With DFT (r2SCAN), we obtain for a (001) slab of Cr8MnNi3 (space group C2/m) a surface energy of 2.10 J/m². With DFT (r2SCAN), we obtain for titanium dioxide (TiO2) (space group Pbcn) a holes' distance to the next band at their edge of 0.01 eV, a holes' least distance to the next band, among the states near their edge of 0.00 eV and a distance from the holes' edge to the other spin's of 0.00 eV.